Computed values

At the HSE06 level, Sc2HfS4 [Cmmm] shows an electronic density of states near the Fermi level (within about 0.2 eV) of 0.317 states/eV per atom, a G_Hill of 55.72 GPa, an E_VRH of 135.8 GPa, a Poisson's ratio from the Hill-averaged bulk and shear moduli of 0.218, a speed of sound (longitudinal, polycrystalline) of 5.662 km s⁻¹ and a polycrystalline shear wave velocity of 3.398 km s⁻¹. According to PBEsol, RhZn2Al [I-4m2] has an electronic density of states near the Fermi level (within about 0.2 eV) of 0.331 states/eV per atom, a mean Fermi velocity ⟨v_F⟩ of 5.929 10⁵ m/s, a G_Hill of 67.13 GPa, an E_VRH of 175.9 GPa, an elastic tensor component C11 of 207.2 GPa and an elastic tensor component C12 of 158.7 GPa. According to HISS+SOC, TaAu5 [C2/m] (at 9 GPa) has an electronic density of states near the Fermi level (within about 0.2 eV) of 0.284 states/eV per atom. According to PBEsol, LaTiNi2 [Amm2] (remark: doubtful: the average over energy may be far from the value at the Fermi level itself, and can even change the other way) has an electronic density of states near the Fermi level (within about 0.2 eV) of 1.040 states/eV per atom.